Simulation summary

formula  space group  theory  atomic volume [Å^3/atom]
Rh-Pt-Pd compound RhPt2Pd8  C2/m, No. 12  PET-MAD-S 1.6 (machine-learned potential)  14.8